First-principles data

Calculations on the reaction [C5H4N]* + Ru(PhEt)(Et-chd) → [C5H4N]Ru(PhEt)* + Et-chd (Ru(PhEt)(Et-chd) = (1-ethyl-1,4-cyclohexadiene)(ethylbenzene)ruthenium) at a full inhibitor layer of pyridine (bound by pyridine → C5H4N* + ½ H2; 4.7 per nm²), less one molecule per cell, on clean Cu(111) (1.48 nm² cell) with rev-vdW-DF2//r2SCAN+rVV10 (remark: not checked against measurements; from a constrained structure, not a true saddle) yield a ΔE‡ relative to the separated reactants of 2.10 eV and an activation energy Ea referenced to the adsorbed state of 2.90 eV.
With r2SCAN+rVV10, we obtain for the reaction InCp → In* + C5H5* (InCp = (cyclopentadienyl)indium) at a full inhibitor layer of (dimethylamino)trimethylsilane (bound by SiMe3(NMe2) → SiC5H14N* + ½ H2; 2.0 per nm²) on clean Mo(110) (1.54 nm² cell) (remark: not checked against measurements; a higher saddle may lie on the way; from a constrained structure, not a true saddle; the inhibitors move aside, over an unknown barrier; the top may be a constrained point on the way into the layer) a ΔE‡ relative to the separated reactants of 0.06 eV and an inhibitor-induced shift in transition-state energy (inhibited minus uninhibited surface, each at its best site) of 2.65 eV.
Calculations on the reaction O-H* + Hf(NMe2)4 → O-Hf(NMe2)3* + HNMe2 (Hf(NMe2)4 = tetrakis(dimethylamido)hafnium) at a full inhibitor layer of 3-hexyne (bound by hexyne + H* → C6H11*; 3.1 per nm²) on O-covered TiN(111) (1 ML O in the sites the next N layer would occupy), 1/3 of the O carrying H (1.62 nm² cell) with r2SCAN+rVV10 (remark: not checked against measurements; from a constrained structure, not a true saddle) yield a ΔE‡ relative to the separated reactants of 4.83 eV and an activation energy Ea referenced to the adsorbed state of 5.53 eV.
With HSE06-D3(BJ)//r2SCAN+rVV10, we obtain for the reaction O-[C3H9Si]* + TiI4 → O-TiI3* + [C3H9Si]I at a full inhibitor layer of (dimethylamino)trimethylsilane (bound by SiMe3(NMe2) + H* → SiC3H9* + C2H7N; 2.8 per nm²) on amorphous SiO2 with 4.1 OH per nm² (1.45 nm² cell) (remark: not checked against measurements; one patch of a glass that a learned potential made; the slab has a lower form) a ΔE‡ relative to the separated reactants of 1.62 eV, an activation energy Ea referenced to the adsorbed state of 2.32 eV, a ΔE_rxn (separated reactants → adsorbed products) of -0.02 eV and an overall reaction energy, separated reactants to separated products of -0.37 eV.
With optB88-vdW//r2SCAN+rVV10, we obtain for the reaction C4H9S* + H2O → BuSH + OH* at a full inhibitor layer of butanethiol (bound by BuSH → C4H9S* + ½ H2; 6.1 per nm²) on clean W(110) (1.48 nm² cell) (remark: r2SCAN+rVV10 missed its lab check on layers' densities and losses) a ΔE‡ relative to the separated reactants of 0.39 eV, a ΔE_rxn (separated reactants → adsorbed products) of 0.20 eV, an overall reaction energy, separated reactants to separated products of 1.49 eV and an E_des of the gaseous product of 1.30 eV.
Calculations on the reaction Cu(hfac)2 → Cu(hfac)* + hfac* (Cu(hfac)2 = bis(hexafluoroacetylacetonato)copper) on bare Ru(0001) (1.57 nm² cell) with optB88-vdW//r2SCAN+rVV10 (remark: r2SCAN+rVV10 missed its lab check on barriers; a higher saddle may lie on the way; an unconfirmed saddle) yield a ΔE‡ relative to the separated reactants of -3.83 eV.
Calculations on the reaction O-[C6H15Si]* + HfCl4 → O-HfCl3* + [C6H15Si]Cl at a full inhibitor layer of butyl(dimethylamino)dimethylsilane (bound by SiMe2(nBu)(NMe2) + H* → SiC6H15* + C2H7N; 2.5 per nm²) on OH-terminated amorphous HfO₂ (6.7 OH nm⁻²) (1.19 nm² cell) with optB88-vdW//r2SCAN+rVV10 (remark: not checked against measurements; one patch of a glass that a learned potential made) yield a ΔE‡ relative to the separated reactants of 1.48 eV, an activation energy Ea referenced to the adsorbed state of 2.18 eV, a ΔE_rxn (separated reactants → adsorbed products) of -0.58 eV and an overall reaction energy, separated reactants to separated products of -0.08 eV.